With rMS-RPBEl, we obtain for a neutral N interstitial in V2AlN (space group R-3m) (28-atom cell, from the pure elements) (remark: doubtful: it includes the strain energy of another functional's geometry) an energy of formation of -0.70 eV.